{"compound": "SrRuO3/t-PbTiO3 (P4mm)/SrRuO3 (001) junction with RuO2-terminated electrodes at zero bias (short circuit)", "system": "17 cation planes thick, ending in PbO, at -2% biaxial strain, cubic perovskite SrRuO3 strained to fit the film, abrupt single-domain model, at the interface that the polarization points away from", "method": "r2SCAN+rVV10", "remark": "not checked against measurements", "distance from the film's outermost cations to the electrode's first plane [Å]": 2.49, "buckling of the electrode's first plane [Å]": 0.14, "Bader charge of the nearer half of the electrode [e/nm²]": 0.54, "mean Bader charge of the film's outermost O [e]": -1.04, "greatest height of the film's O beyond its outermost cations [Å]": 0.47}
{"compound": "a shorted capacitor of polar (Pca21) Hf0.5Zr0.5O2 (001) between W(110) electrodes", "system": "8 cation planes thick, ordered alloy, bcc W strained to fit the film, abrupt single-domain model, polarization counted from cubic fluorite, at the interface that the polarization points away from", "method": "r2SCAN+rVV10", "remark": "not checked against measurements", "distance from the film's outermost cations to the electrode's first plane [Å]": 2.80, "buckling of the electrode's first plane [Å]": 0.22, "Bader charge of the nearer half of the electrode [e/nm²]": 3.25, "mean Bader charge of the film's outermost O [e]": -1.25, "greatest height of the film's O beyond its outermost cations [Å]": 1.49}
{"compound": "Pca2_1 ZrO2(001) ferroelectric capacitor with Si-terminated CoSi2(001) electrodes under short-circuit boundary conditions", "system": "8 cation planes thick, fluorite-type CoSi2 strained to fit the film, abrupt single-domain model, polarization counted from cubic fluorite, at the interface that the polarization points away from", "method": "r2SCAN+rVV10", "remark": "not checked against measurements", "distance from the film's outermost cations to the electrode's first plane [Å]": 2.86, "buckling of the electrode's first plane [Å]": 0.09, "Bader charge of the nearer half of the electrode [e/nm²]": 4.20, "mean Bader charge of the film's outermost O [e]": -1.51, "greatest height of the film's O beyond its outermost cations [Å]": 1.23}
{"compound": "zero-bias MIM junction of FE Hf0.5Zr0.5O2(001) (Pca2_1) with Mo(110) on both sides", "system": "8 cation planes thick, ordered alloy, bcc Mo strained to fit the film, abrupt single-domain model, polarization counted from cubic fluorite, with La in place of all the outermost cations and 1/2 O removed for each outermost cation at its top interface, polarized away from the top interface, at the interface that the polarization points away from", "method": "r2SCAN+rVV10", "remark": "not checked against measurements; the film reconstructed here", "distance from the film's outermost cations to the electrode's first plane [Å]": 3.17, "buckling of the electrode's first plane [Å]": 0.43, "Bader charge of the nearer half of the electrode [e/nm²]": 1.58, "mean Bader charge of the film's outermost O [e]": -1.20, "greatest height of the film's O beyond its outermost cations [Å]": 1.88}
{"compound": "a shorted capacitor of polar (Pca21) Hf0.5Zr0.5O2 (111) between Pt(111) electrodes", "system": "4 cation planes thick, ordered alloy, fcc Pt strained to fit the film, abrupt single-domain model, polarization counted from cubic fluorite, at the interface that the polarization points away from", "method": "r2SCAN+rVV10", "remark": "not checked against measurements; an electrode reconstructed", "distance from the film's outermost cations to the electrode's first plane [Å]": 3.01, "buckling of the electrode's first plane [Å]": 0.18, "Bader charge of the nearer half of the electrode [e/nm²]": 0.45, "mean Bader charge of the film's outermost O [e]": -1.21, "greatest height of the film's O beyond its outermost cations [Å]": 1.09}
{"compound": "a shorted capacitor of tetragonal (P4mm) BaTiO3 (001) between Pt(001) electrodes", "system": "9 cation planes thick, ending in TiO2, fcc Pt strained to fit the film, abrupt single-domain model, polarity named as it started, at the interface that the polarization points toward", "method": "r2SCAN+rVV10", "remark": "not checked against measurements; the film lost most of its polarization as it relaxed", "distance from the film's outermost cations to the electrode's first plane [Å]": 2.07, "buckling of the electrode's first plane [Å]": 0.00, "Bader charge of the nearer half of the electrode [e/nm²]": -0.02, "mean Bader charge of the film's outermost O [e]": -1.15, "greatest height of the film's O beyond its outermost cations [Å]": -0.06}